Computed values

Cu2MgSiSe2.5S1.5 in Pmn21, disordered solid solution
functional: r²SCAN
cell volume per atom: 21 Å³ per atom

monoclinic WSi2O6 in C2/c, (110) facet, outermost layer O, subsurface WO
functional: r²SCAN+U
specific surface energy: 1.1 J m-2